MgMn2O8 (space group P-3m1), sheet, 3 layers
functional: rVV10
remark: doubtful
hole effective mass mh* harmonically averaged over directions: 2.169 m_e

HfH2Se2 (space group C2/m)
functional: DFT (LDA)
hole effective mass mh* harmonically averaged over directions: 0.252 m_e

K2AgAuZrTe4 (space group C222)
functional: DFT-PBEsol
hole effective mass mh* harmonically averaged over directions: 0.608 m_e
Voigt–Reuss–Hill shear modulus: 9.68 GPa
Young's modulus (Voigt–Reuss–Hill average): 25.68 GPa
maximum zone-centre vibrational frequency of the computational cell: 230.1 1/cm
mixing energy relative to K2Ag2ZrTe4 and K2Au2ZrTe4 in the C222 structure: 0.700 meV/atom
VRH Poisson's ratio: 0.327

CsO4I (space group I41/amd, No. 141)
functional: DFT-PBEsol
hole effective mass mh* harmonically averaged over directions: 4.084 m_e

YBO2Se (space group Cmc21, No. 36)
functional: DFT-r2SCAN
remark: doubtful
hole effective mass mh* harmonically averaged over directions: 0.738 m_e

BiSb3S8 (space group Cm, No. 8)
functional: r2SCAN+D3(BJ)
remark: doubtful
hole effective mass mh* harmonically averaged over directions: 0.319 m_e

YSc2In2N5 (space group I4/mmm, No. 139)
functional: DFT-PBEsol
hole effective mass mh* harmonically averaged over directions: 0.313 m_e
Voigt–Reuss–Hill shear modulus: 119.5 GPa
Young's modulus (Voigt–Reuss–Hill average): 294.4 GPa
elastic stiffness coefficient c11: 357.7 GPa
elastic stiffness coefficient c12: 81.80 GPa

GaAlSeS (space group P3m1, No. 156), sheet, 2 layers thick
functional: PBEsol+D3
hole effective mass mh* harmonically averaged over directions: 3.448 m_e